Cl6 Sn1 Tl2 [Fm-3m], (1 1 1) facet, d_slab = 17.8 Å by DFT (PBE) => ionization potential (IP) 7.34 eV
Sb3GaSe4Te2, sheet by TPSS (remark: doubtful) => ionization potential (IP) 5.12 eV